Crystal; Space group; Case; Theory; Remark; Result
gas-phase dissociative ionization e⁻ + Al(nPr)Cl2 → Al(nPr)Cl⁺ + Cl + 2 e⁻; -; -; ωB97M-V//ωB97X-D3(BJ); not checked against measurements; Eth (thermochemical, 0 K) 11.59 eV
gas-phase reaction Ti(MeCp)Br3 → Ti(MeCp)Br2 + Br; -; -; ωB97M(2)//PBE0-D3(BJ); -; bond dissociation enthalpy at 298 K 306.0 kJ/mol
gas-phase electron–CFClI₂ collision process yielding the CFI₂⁺ fragment ion, a neutral Cl atom and 2 free electrons; -; -; ωB97M-V//ωB97X-D3(BJ); -; Eth (thermochemical, 0 K) 10.82 eV
H₂ adsorbed on the Si-terminated Mo₅Si₃(110) surface; -; -; rev-vdW-DF2; -; H-H bond length of the adsorbed species 0.75 Å
4H-SiC; P63mc; Fe on Si's site, 4H polytype, charge 0, spin 2, on the hexagonal site of Si, about Cs symmetry, nucleus: Fe with 4 C at 1.98 Å, part of the defect and with the most spin; r2SCAN on HSE06 geometries; "transition-metal guests' couplings missed their lab check; the orbital term is left out, and may be large"; "A_iso(⁵⁷Fe) -5.35 MHz; b(⁵⁷Fe) in A∥ = a + 2b -2.10 MHz"
c-silicon; -; substitutional cadmium, most stable configuration of each charge state; DD-r2SCAN; -; "Ω_rel for q = -2 with EF at the valence-band maximum 9.5 Å³; defect relaxation volume in charge state -2 at EF = E_CBM 14.9 Å³; strain derivative of the defect formation energy, dE_f/dε, for biaxial tension in the (001) plane, q = -2, EF at the VBM -74 meV/%; formation energy strain slope, uniaxial tension ∥ [110], q = -2, EF − E_VBM = 0 -35 meV/%"
InF₃ (011̄2) surface; -; reaction In(hfac)* + F* + Hhfac(g) → In(hfac)2* + HF(g) at a top In atom (originally bonded to 6 F), 1.17 nm² slab cell; rev-vdW-DF2//r2SCAN+rVV10; "not checked against measurements; a state may be metastable; crowded by its periodic images"; ΔE_rxn for the ligand-uptake step 0.52 eV
gas-phase dissociation RuMeCl2 → RuMeCl + Cl; -; -; CCSD(T)//ωB97X-D3(BJ); "not checked against measurements; a ground state's spin is unsure"; ΔE_diss(0 K) 3.62 eV
gaseous (CF3)2CCN; -; -; ωB97M-V//ωB97X-D3(BJ); not checked against measurements; adiabatic electron affinity (AEA) 3.64 eV
aqueous [RuOF₅]⁻ ion; -; octahedral, spin multiplicity 1; ωB97M-V/SMD//B3LYP-D4 with no outer waters; a closed shell was kept, though an open one is lower; "lowest Ru–F WBI 0.47; largest Ru–F Wiberg bond order 0.50; Ru–oxo Wiberg bond index 1.98"
initially unpassivated copper (100) surface with chlorine adsorbed to an areal density of 1.0 atoms/nm²; -; removal of one surface atom as Cu(g), 1.01 nm² slab cell; RPBE//r2SCAN+rVV10; "not checked against measurements; an upper bound"; removal energy of the most easily removed site found, with surface species providing any ligands 3.23 eV
glassy phosphosilicate network of composition Si₃₂P₄O₇₄ with 0.125 P atoms per Si; -; one NH3 molecule, at the bottleneck of one simulation cell, within a ring of 7 Si and 7 O, centered 2.44 Å from the nearest atom of the unperturbed glass, shortest contact H···O 2.03 Å; r2SCAN+rVV10; the glass is a bond-switching model; "site-to-site jump distance across the barrier 3.2 Å; largest shift in position of a glass atom from before to after the hop 0.4 Å; hopping barrier for that one jump from its shallower minimum, using coarser settings 0.22 eV; single-hop migration barrier from the deeper site (coarser settings) 0.91 eV"
a-InGaZnO₄; -; Zn atom (bonded to 4 O at 1.93 to 2.07 Å), no defects, quench #6; HSE06 on r2SCAN geometries; "such values missed their lab check; a learned potential made the glass"; ⁶⁷Zn NMR quadrupolar coupling parameter C_Q 19.7 MHz
alpha-quartz germanium oxide; -; oxygen vacancy, most stable configuration of each charge state; DFT (r2SCAN); not checked against measurements; "minimum principal component of the elastic dipole tensor for q = 0 (positive = expansive) -6.2 eV; median of the three elastic dipole tensor eigenvalues for the defect with charge 0 (positive when the crystal tends to expand) -1.7 eV; maximum eigenvalue of the elastic dipole tensor Pij for q = 0 (positive = expansive) 0.4 eV"
Ru adatom on W(211); -; -; RPBE; the same calculation in r2SCAN+rVV10 missed its lab check on barriers; "Ed (hopping, easiest direction) 0.666 eV; activation energy for surface diffusion by hopping, second-lowest-barrier direction 1.631 eV; exchange-mechanism migration barrier of the adatom at the surface 1.798 eV"
reaction Si(CH3)(OCH(CH2N(CH3)2)(CH3))* → SiOCH(CH2N(CH3)2)(CH3)* + CH3* on Ni(111); -; -; optB88-vdW//rev-vdW-DF2; not checked against measurements; surface reaction energy ΔE, each adsorbate in its own cell 0.41 eV
SnO₂ (P42/mnm) at a substitutional H doping level of 5.7×10²⁰/cm³ (1.04% of O positions); -; neutral dopants in a periodic supercell, undoped r2SCAN lattice parameters, without SOC; DFT (r2SCAN); not checked against measurements; number of free electrons per dopant atom 1
amorphous In-Ga mixed oxide with a molar In-to-Ga ratio of 3:1; -; "In atom (bonded to 5 O; to 6 O without the defect; 2.51 Å from the defect) at interstitial H (charge +1; as a hydroxyl; nearest metals Ga at 2.4 Å, In at 2.5 Å, Ga at 2.5 Å, In at 2.6 Å and In at 3.3 Å)"; LAK on r2SCAN geometries; "such values missed their lab check, which had only other elements; a learned potential made the glass"; ¹¹⁵In quadrupolar coupling constant C_Q 167 MHz
gas-phase dissociative electron attachment e⁻ + Ga(C5Me5)Me → GaMe + C5Me5⁻; -; -; ωB97M-V//ωB97X-D3(BJ); not checked against measurements; Eth (thermochemical, 0 K) -0.24 eV
CF4 adsorbed on β-Si3N4(0001) with 6.0 NH2 and 6.0 NH per nm²; -; coverage 0.67 per nm², intact; HSE06-D3//r2SCAN+rVV10; not checked against measurements; binding energy to the surface (negative if bound) -0.14 eV
freestanding rutile-type TiO₂ (P42/mnm) nanosheet with (100) faces and a thickness of 3 cation layers; -; bare surfaces; HSE06 on r2SCAN+rVV10 geometries; not checked against measurements; "surface energy γ (mean of both faces) 0.89 J/m^2; abs(E_vac(top face) − E_vac(bottom face)) 0.00 eV"
methylated amorphous SiO2 (a model of SiOCH), with 2.8 Si-CH3 and 1.4 OH per nm²; -; "reaction [C2H3O2]* + Ru(C6H6)(chd) → [C2H3O2]Ru(C6H6)* + chd (Ru(C6H6)(chd) = (benzene)(1,3-cyclohexadiene)ruthenium) at a full inhibitor layer of acetic acid (bound by AcOH + OH* → C2H3O2* + H2O; 0.7 per nm²), 1.45 nm² cell, gas at 10 Pa"; transition-state theory on optB88-vdW//r2SCAN+rVV10; "not checked against measurements; from a constrained structure, not a true saddle; one patch of a glass that a learned potential made; the products lie above the transition state; the slab may have a lower form; with estimated vibrations"; log10[k(250 °C)/s⁻¹] for the adsorbed precursor state reacting -16.1
gas-phase dissociation Cu(acac)(OH2)⁺ → Cu(OH2) + acac⁺ (rearranged); -; acac: acetylacetonato; ωB97M-V//ωB97X-D3(BJ); "not checked against measurements; the double hybrid and the other functionals disagree; a structure keeps a stray imaginary mode"; reaction energy for dissociation at 0 K 5.43 eV
hydrogen interstitial in a-Ga₂O₃; -; averaged over sites, EF = CBM, ½H₂ reference; hybrid DFT (HSE06); "a learned potential made the glass; not checked against measurements"; "defect formation energy E^f[X^q] for q = +1 0.20 eV; defect formation energy E^f[X^q] for q = -1 0.28 eV; E_f (q = -1, hydride only at q = -1) 0.54 eV"